Calculated properties

Compound  Case  Functional  Remark  Result
pristine GaN(101̄0) surface with −3.0% strain applied in the surface plane  neutral O atom on N's site, surface supercell of 1.24 nm²  r2SCAN+rVV10  this method missed its lab check; the reference has a trapped carrier, so it depends on that one's depth  surface segregation energy referenced to layer 6, negative if favored -1.91 eV; ΔE_seg (L6 → L4), <0 favourable -0.22 eV
H-terminated Ge(110)  neutral Sn atom on Ge's site, surface supercell of 1.36 nm²  rev-vdW-DF2//r2SCAN+rVV10  r2SCAN+rVV10 missed its lab check  surface segregation energy referenced to layer 6, negative if favored 0.01 eV; segregation energy from the 6th to the 2nd atomic layer, negative if favorable -0.06 eV; segregation energy from the sixth atomic layer to the third atomic layer, negative if favourable -0.01 eV; ΔE_seg (L6 → L4), <0 favourable -0.01 eV
H-terminated Ge(110)  neutral As atom on Ge's site, surface supercell of 1.36 nm²  RPBE//r2SCAN+rVV10  r2SCAN+rVV10 missed its lab check  surface segregation energy referenced to layer 6, negative if favored 0.34 eV; segregation energy from the 6th to the 2nd atomic layer, negative if favorable 0.10 eV; segregation energy from the sixth atomic layer to the third atomic layer, negative if favourable 0.03 eV; ΔE_seg (L6 → L4), <0 favourable -0.01 eV; segregation energy from the sixth atomic layer to the top atomic layer, with that site's H gone to the gas as ½ H2 (negative if favourable) -1.21 eV
clean GaN(10-10), strained by −3.0% in its plane  neutral C atom on N's site, 1.24 nm² cell  r2SCAN+rVV10  this method missed its lab check  surface segregation energy referenced to layer 6, negative if favored -0.62 eV; segregation energy from the 6th to the 2nd atomic layer, negative if favorable -0.43 eV; segregation energy from the sixth atomic layer to the third atomic layer, negative if favourable -0.09 eV; ΔE_seg (L6 → L4), <0 favourable -0.04 eV
H-covered Ge(110)  neutral Al atom on Ge's site, 1.36 nm² cell  rev-vdW-DF2//r2SCAN+rVV10  r2SCAN+rVV10 missed its lab check  surface segregation energy referenced to layer 6, negative if favored 0.08 eV; segregation energy from the 6th to the 2nd atomic layer, negative if favorable 0.06 eV; segregation energy from the sixth atomic layer to the third atomic layer, negative if favourable 0.03 eV; ΔE_seg (L6 → L4), <0 favourable 0.00 eV; segregation energy from the sixth atomic layer to the top atomic layer, with that site's H gone to the gas as ½ H2 (negative if favourable) 0.27 eV
mixed-dimer (2×4) reconstruction of clean InP(001)  neutral Be atom on In's site, surface supercell of 2.77 nm²  r2SCAN+rVV10  this method missed its lab check  surface segregation energy referenced to layer 6, negative if favored 0.69 eV; segregation energy from the sixth atomic layer to the second atomic layer (a fourfold site next to two cations) (negative if favourable) 0.14 eV; segregation energy from the sixth atomic layer to the second atomic layer (a threefold site next to one cation) (negative if favourable) -0.02 eV; ΔE_seg (L6 → L4), <0 favourable -0.15 eV